La2AgC (Cmcm, no. 63)
functional: r²SCAN
average atomic basin volume of lanthanum from Bader analysis: 23.8 Å^3
average atomic basin volume of silver from Bader analysis: 30.2 Å^3
average atomic basin volume of carbon from Bader analysis: 18.6 Å^3

Ba2MgAl (Cmcm, no. 63)
functional: r²SCAN
Ba atomic magnetic moment μ(Ba): 0.07 μB
Al atomic magnetic moment μ(Al): -0.03 μB

La2Pd3CuP4 (P-4m2, no. 115)
functional: r²SCAN
volume: 17.8 Å3/atom

BaCaCuF6 (Imma)
functional: r²SCAN
magnetization M: 0.00 Bohr magnetons per atom